crystal; symmetry; theory; result
C₁₅H₂₃NO; C2, #5; r²SCAN+rVV10 shifted to the HSE06 gap; "refractive index at 42° from [001] at a wavelength of 589 nm 1.60; n (E ∥ b, λ = 589 nm) 1.67; principal refractive index at 589 nm (37° from a) 1.73"
ZnInAlTe₄; I4̄, #82; r²SCAN shifted to the HSE06 gap + spin-orbit coupling; "index of refraction at 589 nm for light polarized perpendicular to the c-axis 3.23; n_c(589 nm) 3.31"
FrCl₃; Pnma, #62; r²SCAN+rVV10 shifted to the HSE06 gap; "index of refraction for a-polarized light (589 nm) 2.11; n (E ∥ b, λ = 589 nm) 1.61; n_c(589 nm) 2.16"
Na2YGaCl6; R3; r²SCAN+rVV10 shifted to the HSE06 gap; "index of refraction at 589 nm for light polarized perpendicular to the c-axis 1.81; n_c(589 nm) 1.80"
Sc₂O₂Se; P6₃/mmc, #194; r²SCAN shifted to the HSE06 gap; "index of refraction at 589 nm for light polarized perpendicular to the c-axis 2.61; n_c(589 nm) 2.70"
K2ZrGe2O7; C2/c; r²SCAN shifted to the HSE06 gap; "refractive index at 589 nm normal to the ab plane 1.74; index of refraction for a-polarized light (589 nm) 1.78; n (E ∥ b, λ = 589 nm) 1.80"
Ag₂Mn₃V₃O₁₂; C2/c, #15; r²SCAN+U shifted to the HSE06 gap; "refractive index at 25° from [001] at a wavelength of 589 nm 2.26; n (E ∥ b, λ = 589 nm) 2.34; principal refractive index at 589 nm (47° from a) 2.90"
CsSrHgF₆; Imma, #74; r²SCAN shifted to the HSE06 gap; "index of refraction for a-polarized light (589 nm) 2.11; n (E ∥ b, λ = 589 nm) 1.49; n_c(589 nm) 2.34"